First-principles data

compound	space group	case	functional	result
Au₂Zn₃	P3̄m1, no. 164	-	HSE06 hybrid DFT	density of states within about 0.2 eV of the Fermi level 0.272 states/eV per atom
Cr2PdTe6	P-31m	sheet, 2 layers	vdW-DF-C09	work function 4.99 eV